First-principles data

| Compound | System | Theory | Remark | Shortest H-Cu distance [Å] | Bader charge of the H solute [e] | Expansion normal to the boundary, relative to the clean one [Å] |
|---|---|---|---|---|---|---|
| H at the Σ7 (111) twist grain boundary in fcc Cu | interstitial, 2.58 solute atoms per nm² | DFT (r2SCAN) | the solute changed the boundary's structure | 1.87 | -0.28 | 0.03 |